Calculated properties

harmonic transition-state theory on optB88-vdW//rev-vdW-DF2 gives SiI2CH2CHCH2* dissociation into CH2CHCH2* and SiI2* on the Ni/Si-terminated NiSi(111) surface (remark: the same calculation in rev-vdW-DF2 missed its lab check on barriers; no saddle was found on the path) a log10 of the forward rate coefficient in s⁻¹ at 200 °C of -0.8, a log10 of the forward rate coefficient in s⁻¹ at 300 °C of 1.8 and a log10 of the forward rate coefficient in s⁻¹ at 400 °C of 3.5.

harmonic transition-state theory on RPBE//rev-vdW-DF2 gives the reaction Sc(acac)* → Sc* + acac* on Sc/Si-terminated ScSi(010) (axes c < a < b) (acac: acetylacetonate) (remark: the program warned about an electronic state) a log10 of the forward rate coefficient in s⁻¹ at 200 °C of -12.6, a log10 of the forward rate coefficient in s⁻¹ at 300 °C of -8.0, a log10 of the forward rate coefficient in s⁻¹ at 400 °C of -4.7 and a base-10 logarithm of the per-site reverse rate constant in s⁻¹ at 300 °C and unit coverages of 13.1.

harmonic transition-state theory on RPBE//rev-vdW-DF2 gives the reaction dmbd* → CH3C(CH2)C(CH2)CH2* + H* on Ru(10-15) (dmbd: 2,3-dimethylbutadiene) a log10 of the forward rate coefficient in s⁻¹ at 200 °C of 6.3, a log10 of the forward rate coefficient in s⁻¹ at 300 °C of 7.4, a log10 of the forward rate coefficient in s⁻¹ at 400 °C of 8.2, a base-10 logarithm of the per-site reverse rate constant in s⁻¹ at 300 °C and unit coverages of 6.8 and a log10 of the reactive sticking coefficient at 300 °C of 0.0.

harmonic transition-state theory on RPBE//rev-vdW-DF2 gives the surface reaction C2H5_ads → CH3CH_ads + H_ads on single-crystal Cu(111) a log10 of the forward rate coefficient in s⁻¹ at 200 °C of 1.0, a log10 of the forward rate coefficient in s⁻¹ at 300 °C of 3.0, a log10 of the forward rate coefficient in s⁻¹ at 400 °C of 4.5 and a base-10 logarithm of the per-site reverse rate constant in s⁻¹ at 300 °C and unit coverages of 8.7.

harmonic transition-state theory on RPBE//rev-vdW-DF2 gives Ta(NH2)Br(a) + H(a) → Ta(NH2)(a) + HBr(a) on an ε-TaN(10-11) slab terminated by N atoms (remark: probably too high; no saddle, and the path may rise further) a log10 of the forward rate constant in site⁻¹ s⁻¹ at 200 °C and unit coverages of -20.3, a log10 of the forward rate constant in site⁻¹ s⁻¹ at 300 °C and unit coverages of -14.1, a log10 of the forward rate constant in site⁻¹ s⁻¹ at 400 °C and unit coverages of -9.8 and a base-10 logarithm of the per-site reverse rate constant in s⁻¹ at 300 °C and unit coverages of 11.7.

harmonic transition-state theory on RPBE//rev-vdW-DF2 predicts that Cl elimination from adsorbed cyclo[CH(SiCl)CHCHCHCH] to adsorbed cyclo[CH(Si)CHCHCHCH] plus adsorbed Cl on the Si-terminated Mo3Si(110) surface has a log10 of the forward rate coefficient in s⁻¹ at 200 °C of 11.4, a log10 of the forward rate coefficient in s⁻¹ at 300 °C of 11.9, a log10 of the forward rate coefficient in s⁻¹ at 400 °C of 12.3 and a base-10 logarithm of the per-site reverse rate constant in s⁻¹ at 300 °C and unit coverages of 10.0.

harmonic transition-state theory on rev-vdW-DF2 gives the reaction Rh(cod)(Cp)* + O* → Rh(cyclo[CH2CH2CHCHCH2CHCHCH])(Cp)* + OH* on Rh(111) (cod: 1,5-cyclooctadiene) (remark: this method missed its lab check on barriers; DFT didn't follow the whole path) a log10 of the forward rate constant in site⁻¹ s⁻¹ at 200 °C and unit coverages of 0.0, a log10 of the forward rate constant in site⁻¹ s⁻¹ at 300 °C and unit coverages of 2.2 and a log10 of the forward rate constant in site⁻¹ s⁻¹ at 400 °C and unit coverages of 3.8.

harmonic transition-state theory on r²SCAN+rVV10//rev-vdW-DF2 gives the reaction Co(tmeda)* → Co* + tmeda* on Si-terminated CoSi2(111) precovered with 16.1 Si per nm² (1.12 nm² cell, tmeda: tetramethylethylenediamine) (remark: the same calculation in rev-vdW-DF2 missed its lab check on clean surfaces' barriers) a log10 of the forward rate coefficient in s⁻¹ at 200 °C of 0.9, a log10 of the forward rate coefficient in s⁻¹ at 300 °C of 3.4, a log10 of the forward rate coefficient in s⁻¹ at 400 °C of 5.1 and a base-10 logarithm of the per-site reverse rate constant in s⁻¹ at 300 °C and unit coverages of 9.0.

harmonic transition-state theory on optB88-vdW//rev-vdW-DF2 gives the reaction SiCH3* → CH3* + Si* on Si-terminated tetragonal MoSi2(112) (remark: the same calculation in rev-vdW-DF2 missed its lab check on barriers; the surface itself rearranges) a log10 of the forward rate coefficient in s⁻¹ at 200 °C of 2.1, a log10 of the forward rate coefficient in s⁻¹ at 300 °C of 4.0 and a log10 of the forward rate coefficient in s⁻¹ at 400 °C of 5.3.

harmonic transition-state theory on rev-vdW-DF2 gives the reaction CpH* → (Cp)* + H* on Ir(211) (remark: this method missed its lab check on barriers) a log10 of the forward rate coefficient in s⁻¹ at 200 °C of 6.5, a log10 of the forward rate coefficient in s⁻¹ at 300 °C of 7.6, a log10 of the forward rate coefficient in s⁻¹ at 400 °C of 8.4, a base-10 logarithm of the per-site reverse rate constant in s⁻¹ at 300 °C and unit coverages of 3.9 and a log10 of the reactive sticking coefficient at 300 °C of 0.0.

harmonic transition-state theory on optB88-vdW//rev-vdW-DF2 gives the SiF2I2* → SiFI2* + F* step on the Si-terminated IrSi(011) slab (axes b < a < c) (remark: the same calculation in rev-vdW-DF2 missed its lab check on barriers; only an estimate, as no saddle converged) a log10 of the forward rate coefficient in s⁻¹ at 200 °C of 8.3, a log10 of the forward rate coefficient in s⁻¹ at 300 °C of 9.1, a log10 of the forward rate coefficient in s⁻¹ at 400 °C of 9.7, a base-10 logarithm of the per-site reverse rate constant in s⁻¹ at 300 °C and unit coverages of -4.4 and a log10 of the reactive sticking coefficient at 300 °C of -1.9.

harmonic transition-state theory on RPBE//rev-vdW-DF2 predicts that the reaction Co(Me-amd)* + H* → Co* + HMe-amd* on Co/Si-terminated CoSi(100) (HMe-amd: N,N'-dimethylacetamidine, Me-amd: N,N'-dimethylacetamidinate) (remark: the saddle is only one stage's, and another may be higher; DFT didn't follow the whole path) has a log10 of the forward rate constant in site⁻¹ s⁻¹ at 200 °C and unit coverages of -4.5, a log10 of the forward rate constant in site⁻¹ s⁻¹ at 300 °C and unit coverages of -1.4, a log10 of the forward rate constant in site⁻¹ s⁻¹ at 400 °C and unit coverages of 0.8 and a base-10 logarithm of the per-site reverse rate constant in s⁻¹ at 300 °C and unit coverages of 7.4.

harmonic transition-state theory on rev-vdW-DF2 gives the reaction MoO(C2H5)Cl3* → MoOCl3* + C2H5* on Mo(110) (remark: this method missed its lab check on barriers; only an estimate, as no saddle converged) a log10 of the forward rate coefficient in s⁻¹ at 200 °C of 9.8, a log10 of the forward rate coefficient in s⁻¹ at 300 °C of 10.3, a log10 of the forward rate coefficient in s⁻¹ at 400 °C of 10.7 and a base-10 logarithm of the per-site reverse rate constant in s⁻¹ at 300 °C and unit coverages of 0.1.

harmonic transition-state theory on rev-vdW-DF2 gives SiF3I(a) → SiF3(a) + I(a) on the Si-terminated (111) face of TiSi2, Strukturbericht C54 (remark: this method missed its lab check on barriers) a log10 of the forward rate coefficient in s⁻¹ at 200 °C of 10.0, a log10 of the forward rate coefficient in s⁻¹ at 300 °C of 10.4, a log10 of the forward rate coefficient in s⁻¹ at 400 °C of 10.7, a base-10 logarithm of the per-site reverse rate constant in s⁻¹ at 300 °C and unit coverages of 1.7 and a log10 of the reactive sticking coefficient at 300 °C of -3.4.

harmonic transition-state theory on optB88-vdW//rev-vdW-DF2 gives loss of one H atom from adsorbed HN(CH3)2 to the surface, forming N(CH3)2* and H*, on Si-terminated WSi2(112) in the tetragonal phase (remark: the same calculation in rev-vdW-DF2 missed its lab check on barriers) a log10 of the forward rate coefficient in s⁻¹ at 200 °C of 4.6, a log10 of the forward rate coefficient in s⁻¹ at 300 °C of 6.1, a log10 of the forward rate coefficient in s⁻¹ at 400 °C of 7.1, a base-10 logarithm of the per-site reverse rate constant in s⁻¹ at 300 °C and unit coverages of -0.5 and a log10 of the reactive sticking coefficient at 300 °C of 0.0.

harmonic transition-state theory on RPBE//rev-vdW-DF2 predicts that the surface reaction Co(CH2CCH2)(CO)2_ads → Co(CO)2_ads + CH2CCH2_ads over Co(0001) has a log10 of the forward rate coefficient in s⁻¹ at 200 °C of 9.9, a log10 of the forward rate coefficient in s⁻¹ at 300 °C of 10.5 and a log10 of the forward rate coefficient in s⁻¹ at 400 °C of 10.9.

harmonic transition-state theory on RPBE//rev-vdW-DF2 predicts that Cl ligand detachment on Al-terminated Al3Ti(110) (Al(CH3CH(CH3)O)Cl → Al(CH3CH(CH3)O) + Cl, all species adsorbed) has a log10 of the forward rate coefficient in s⁻¹ at 200 °C of 2.7, a log10 of the forward rate coefficient in s⁻¹ at 300 °C of 4.4, a log10 of the forward rate coefficient in s⁻¹ at 400 °C of 5.6 and a base-10 logarithm of the per-site reverse rate constant in s⁻¹ at 300 °C and unit coverages of 9.7.

harmonic transition-state theory on r²SCAN+rVV10//rev-vdW-DF2 gives the reaction Al(C2H5)Cl2* → Al(C2H5)Cl* + Cl* on Al-terminated θ-CuAl2(001) (remark: the same calculation in rev-vdW-DF2 missed its lab check on barriers) a log10 of the forward rate coefficient in s⁻¹ at 200 °C of 8.4, a log10 of the forward rate coefficient in s⁻¹ at 300 °C of 9.2, a log10 of the forward rate coefficient in s⁻¹ at 400 °C of 9.8, a base-10 logarithm of the per-site reverse rate constant in s⁻¹ at 300 °C and unit coverages of 10.8 and a log10 of the reactive sticking coefficient at 300 °C of 0.0.

harmonic transition-state theory on rev-vdW-DF2 gives AlH(CH3)F(ads) → AlH(CH3)(ads) + F(ads) on Al-terminated γ-TiAl(110) (remark: this method missed its lab check on barriers) a log10 of the forward rate coefficient in s⁻¹ at 200 °C of 7.3, a log10 of the forward rate coefficient in s⁻¹ at 300 °C of 8.3, a log10 of the forward rate coefficient in s⁻¹ at 400 °C of 9.0, a base-10 logarithm of the per-site reverse rate constant in s⁻¹ at 300 °C and unit coverages of 11.5 and a log10 of the reactive sticking coefficient at 300 °C of 0.0.

harmonic transition-state theory on RPBE//rev-vdW-DF2 gives the reaction CHOH* → HCO* + H* on Si-terminated NbSi2(10-12) (remark: the surface itself rearranges) a log10 of the forward rate coefficient in s⁻¹ at 200 °C of 9.3, a log10 of the forward rate coefficient in s⁻¹ at 300 °C of 10.0, a log10 of the forward rate coefficient in s⁻¹ at 400 °C of 10.5 and a base-10 logarithm of the per-site reverse rate constant in s⁻¹ at 300 °C and unit coverages of 3.7.

harmonic transition-state theory on optB88-vdW//rev-vdW-DF2 gives the reaction Ni(dmap)2* → Ni(CH3N(CH2)CH2CH(CH3)O)(dmap)* + H* on Ni-terminated δ-Ni2Si(100) (axes b < a < c) (dmap: 1-dimethylamino-2-propoxide) (remark: the same calculation in rev-vdW-DF2 missed its lab check on barriers) a log10 of the forward rate coefficient in s⁻¹ at 200 °C of 1.6, a log10 of the forward rate coefficient in s⁻¹ at 300 °C of 3.5, a log10 of the forward rate coefficient in s⁻¹ at 400 °C of 4.9, a base-10 logarithm of the per-site reverse rate constant in s⁻¹ at 300 °C and unit coverages of 0.3 and a log10 of the reactive sticking coefficient at 300 °C of 0.0.

harmonic transition-state theory on RPBE//rev-vdW-DF2 predicts that the reaction CHC* → CH* + C* on Si-terminated ZrSi2(021) (axes c < a < b) has a log10 of the forward rate coefficient in s⁻¹ at 200 °C of 0.8, a log10 of the forward rate coefficient in s⁻¹ at 300 °C of 2.9, a log10 of the forward rate coefficient in s⁻¹ at 400 °C of 4.5 and a base-10 logarithm of the per-site reverse rate constant in s⁻¹ at 300 °C and unit coverages of -3.6.

harmonic transition-state theory on r²SCAN+rVV10//rev-vdW-DF2 predicts that CoH(PF3)4* + H* -> Co(PF3)4* + H2* on Al/Co-terminated CoAl (110) (remark: the same calculation in rev-vdW-DF2 missed its lab check on barriers; only an estimate, as no saddle converged; the slab's lower magnetic state isn't used) has a log10 of the forward rate constant in site⁻¹ s⁻¹ at 200 °C and unit coverages of 5.0, a log10 of the forward rate constant in site⁻¹ s⁻¹ at 300 °C and unit coverages of 6.3, a log10 of the forward rate constant in site⁻¹ s⁻¹ at 400 °C and unit coverages of 7.3 and a base-10 logarithm of the per-site reverse rate constant in s⁻¹ at 300 °C and unit coverages of 0.3.

harmonic transition-state theory on rev-vdW-DF2 gives the reaction Ti(N(CH3)2)2(NH3)(Cp)* → Ti(N(CH3)2)2(Cp)* + NH3* on N/Ti-terminated TiN(100) (remark: this method missed its lab check on barriers) a log10 of the forward rate coefficient in s⁻¹ at 200 °C of 10.2, a log10 of the forward rate coefficient in s⁻¹ at 300 °C of 10.4, a log10 of the forward rate coefficient in s⁻¹ at 400 °C of 10.5 and a base-10 logarithm of the per-site reverse rate constant in s⁻¹ at 300 °C and unit coverages of 0.7.